{"formula": "Al₆P₂As₃Sb", "sg": "Pmm2", "case": "neutral P vacancy (site 2 of 2), 24-atom cell, chemical potentials of the pure elements", "xc": "DFT (r2SCAN)", "formation enthalpy [eV]": 4.5}
{"formula": "Ga₇P₄As₂Sb", "sg": "Cm", "case": "neutral P vacancy (site 2 of 4), 42-atom cell, chemical potentials of the pure elements", "xc": "PET-OMat-S+D3(BJ) (machine-learned potential)", "formation enthalpy [eV]": 1.9}
{"formula": "Ba₃GaO₅", "sg": "I4/mcm", "case": "neutral Ba vacancy (8-fold site), 36-atom cell, chemical potentials of the pure elements", "xc": "r2SCAN+rVV10", "formation enthalpy [eV]": 9.6}
{"formula": "In3AlAs3Sb", "sg": "Pm", "case": "neutral In-on-Sb antisite, 32-atom cell, from the pure elements", "xc": "DFT (PBEsol)", "formation enthalpy [eV]": 1.4}